Computed values

Formula  Symmetry  Theory  Computed lowest direct bandgap [eV]
inverse spinel magnesium indium sulfide  Imma, No. 74  HSE06 hybrid DFT  2.04